HSE06 ΔSCF on r2SCAN geometries run on amorphous indium zinc oxide with an atomic In:Zn ratio of 1:5, Zn atom (neighbours O at 1.94, 1.95, 1.98 and 2.08 Å; nearest metal Zn at 2.69 Å), pristine structure from quench run 3 (remark: not checked against measurements; a learned potential made the glass) finished: Zn 2p core-level binding energy shift relative to the Zn average in the defect-free film = 0.15 eV
LAK ΔSCF on r2SCAN geometries run on amorphous In-Zn oxide (In:Zn = 1:2), Zn atom (with a share of the trapped electrons; neighbours O at 1.92 and 1.94 Å; nearest metal In at 2.69 Å; 1.75 Å from the defect) at an O vacancy (charge 0; the missing O was bonded to 1 In and 3 Zn; nearest metals Zn at 1.7 Å, In at 2.4 Å, Zn at 2.4 Å, Zn at 2.7 Å and Zn at 3.0 Å) (remark: not checked against measurements; a learned potential made the glass) finished: Zn 2p core-level binding energy shift relative to the Zn average in the defect-free film = 0.37 eV
HSE06 ΔSCF on r2SCAN geometries run on amorphous multicomponent oxide with In, Ga and Zn cations in a mole ratio of 2:1:3, Zn atom (neighbours O at 1.93, 1.96, 2.00 and 2.01 Å; nearest metal Zn at 2.77 Å; 2.16 Å from the defect) at an O vacancy (charge +2; the missing O was bonded to 2 Ga and 2 Zn; nearest metals Ga at 2.1 Å, Zn at 2.2 Å, Zn at 2.4 Å, Ga at 2.4 Å and Zn at 3.2 Å) (remark: not checked against measurements; a learned potential made the glass; without the cell's charged background, about 0.2 eV higher per unit of positive charge) finished: Zn 2p core-level binding energy shift relative to the Zn average in the defect-free film = 0.17 eV
HSE06 ΔSCF on r2SCAN geometries run on amorphous gallium zinc oxide with an atomic Ga:Zn ratio of 1:1, Zn atom (neighbours O at 1.91, 1.95 and 2.04 Å; H at 1.60 Å; nearest metal Zn at 2.69 Å; 1.6 Å from the defect) at interstitial H (charge -1; as H on metal; nearest metals Zn at 1.6 Å, Zn at 1.7 Å, Ga at 2.8 Å, Ga at 3.3 Å and Zn at 3.4 Å) (remark: not checked against measurements; a learned potential made the glass; usually not the lowest form at this charge; includes a lasting rearrangement of the glass; without the cell's charged background, about 0.2 eV higher per unit of positive charge) finished: Zn 2p core-level binding energy shift relative to the Zn average in the defect-free film = 0.05 eV